First-principles data

AuSi (#71) / DFT (PBEsol) / energy of formation: 0.02 eV/atom
LaSc2LuO6 (#156), on the lattice of LaY2LuO6 / r2SCAN+D3(BJ) (remark: without LO-TO splitting) / top optical phonon: 661 cm-1